Calculated properties

ordered Sn0.25Si0.25Ge0.5 in P-3m1, (10-10) slab, 3.6 Å film, hydrogen-capped; SOGGA; ionization potential 4.67 eV
HfAsP in P4/nmm, (100) slab, 3.6 Å film; r2SCAN+SOC; ionization potential 5.19 eV
RbSiH3 in P21/m, (001) surface, 13.2 Å film; r2SCAN+D3(BJ); ionization potential 4.46 eV
LaRuSbO6 in P312, (11-20) slab, 10.5 Å film; r²SCAN; ionization potential 5.18 eV
Hf3S2SeTe3 in P31m, two-dimensional structure, 1 layer; r2SCAN+rVV10; ionization potential 4.92 eV
SbAlTe3 in P21/m, (010) slab, 8.1 Å film; r²SCAN; ionization potential 5.46 eV
Cu2GeO3 in Cc, (010) surface, 5.3 Å film; vdW-DF2; ionization potential 6.19 eV
ordered In0.5GaAl0.5O3 in C2/c, (001) slab, 5.2 Å film; PBEsol; ionization potential 7.00 eV